DFT results

Compound; Space group; Method; Surface V_O formation energy [eV]
β-O4TeV; -; r²SCAN+U; 2.98
O4TiV; C222_1; r²SCAN+U; 3.89
cubic HfO8W2; -; r2SCAN; 4.55
HfSiO4; I41/amd; r2SCAN; 5.67